First-principles data

With HSE06, we obtain for the Ti_Zr-F_O complex in baddeleyite (ZrO2) (charge -1, spin 1, on the O site with 3 Zr at a mean 2.09 Å, about C1 symmetry, nucleus: O with 2 Zr at 1.99 to 2.07 Å and 1 Ti at 2.14 Å, 2.14 Å from the atom with the most spin) a ¹⁷O Fermi contact term of 3.66 MHz, an electron–nuclear dipolar coupling constant T for ¹⁷O (A∥ = A_iso + 2T) of 0.38 MHz, a ¹⁷O quadrupole coupling constant of -0.59 MHz, a nuclear quadrupole coupling asymmetry η of 0.79, a spin density integrated over the atom's Voronoi cell of 0.038 electrons and an atomic s spin population ρs (PAW sphere) of -0.001 electrons. Calculations on the H_i-Ta_Hf complex in HfO2 (Pca21, #29) (charge -3, spin 1/2, about C1 symmetry, nucleus: O with 3 Hf at 2.10 to 2.24 Å and 1 Ta at 2.33 Å, 2.33 Å from the atom with the most spin) with HSE06 (remark: the electron may be partly the host's own) yield a ¹⁷O Fermi contact term of -9.49 MHz, an electron–nuclear dipolar coupling constant T for ¹⁷O (A∥ = A_iso + 2T) of -3.25 MHz, a spin density integrated over the atom's Voronoi cell of 0.038 electrons, an atomic s spin population ρs (PAW sphere) of 0.001 electrons and an integrated p spin density inside the atomic PAW sphere of 0.009 electrons. Calculations on the H_i-La_Al complex in alpha-Al2O3 (charge 0, spin 1/2, about C1 symmetry, nucleus: O with 4 Al at 1.88 to 2.02 Å and 1 H at 2.00 Å, 2.0 Å from the atom with the most spin) with PBEsol on HSE06 geometries (remark: this charge is never the stable one) yield a ¹⁷O Fermi contact term of -44.0 MHz, an electron–nuclear dipolar coupling constant T for ¹⁷O (A∥ = A_iso + 2T) of -10.3 MHz, a ¹⁷O quadrupole coupling constant of 1.96 MHz and a spin density integrated over the atom's Voronoi cell of 0.060 electrons. With DD-PBE0 on HSE06 geometries, we obtain for Al on Y's site next to interstitial O in cubic Y2O3 (Ia-3) (charge +1, spin 1/2, on the Y site with 6 O at a mean 2.28 Å, about C1 symmetry, nucleus: O with 1 O at 1.44 Å and 3 Y at 2.24 to 2.37 Å, 3.42 Å from the atom with the most spin) (remark: this charge is never the stable one) a ¹⁷O Fermi contact term of -2.28 MHz, an electron–nuclear dipolar coupling constant T for ¹⁷O (A∥ = A_iso + 2T) of -6.43 MHz, a ¹⁷O quadrupole coupling constant of -18.1 MHz and a spin density integrated over the atom's Voronoi cell of 0.026 electrons.